Computed values

MEAM (force field) run on NiCu5 (C2/m), (110) surface, 9.8 Å film finished: surface energy = 1.5 J/m2
DFT-LDA run on orthorhombic CoPd2Ni (110) (Pmmm, #47), 4.3 Å film finished: surface energy = 2.2 J/m2
MACE-MPA-0 (machine-learned potential) run on orthorhombic Fe5Co (010) (Cmmm, #65), 4.0 Å film finished: surface energy = 2.3 J/m2
DFT (PBEsol) run on orthorhombic Ta2GaAl (110) (Pmmm, #47), 7.0 Å film finished: surface energy = 1.9 J/m2
DFT (PBE) run on tetragonal Zr4CAs4 (100) (I4/mmm, #139), 7.0 Å film (remark: doubtful: it includes the strain energy of another functional's geometry) finished: surface energy = 0.6 J/m2
DFT (PBE) run on monoclinic In2SbBi (010) (P2_1/m, #11), 7.2 Å film (remark: doubtful: it includes the strain energy of another functional's geometry) finished: surface energy = 0.3 J/m2
DFT-LDA run on L10 TiAl (110), 6.0 Å film finished: surface energy = 2.0 J/m2
DFT (PBE) run on MgPb (Pmma), (001) surface, 16.0 Å film (remark: doubtful: it includes the strain energy of another functional's geometry) finished: surface energy = 0.4 J/m2
DFT (PBE) run on MnPd4Zn (P21/m), (010) surface, 6.2 Å film (remark: not the ground state) finished: surface energy = 1.4 J/m2
CHGNet 0.3.0 (machine-learned potential) run on orthorhombic HfSnO4 (100) (Cmmm, #65), 16.9 Å film finished: surface energy = 0.9 J/m2
r2SCAN meta-GGA run on Cu3AlIn2O6 (C2/m), (010) surface, 14.2 Å film (remark: doubtful: it includes the strain energy of another functional's geometry) finished: surface energy = 1.2 J/m2
DFT-LDA run on rhombohedral Zn5S3Se2 (11-20) (R3m, #160), 3.9 Å film (remark: doubtful: it includes the strain energy of another functional's geometry) finished: surface energy = 0.6 J/m2
DFT-LDA run on tetragonal AgFeAs (001) (P4/nmm, #129), 18.3 Å film (remark: doubtful) finished: surface energy = 1.0 J/m2
DFT (PBEsol) run on tetragonal WNi (110) (P4/mmm, #123), 9.4 Å film finished: surface energy = 3.1 J/m2
DFT (PBEsol) run on orthorhombic CaAg (100) (Cmcm, #63), 4.0 Å film finished: surface energy = 0.7 J/m2
DFT (PBEsol) run on monoclinic Pb3Cd2Se5 (010) (C2/m, #12), 9.0 Å film finished: surface energy = 0.3 J/m2